Calculations on the adjacent Nb_Mo–C_S complex in free-standing monolayer 2H-MoS2 with DFT-HSE06 (remark: not checked against measurements) yield a pair binding energy for neutral defects (positive means attraction) of 0.08 eV.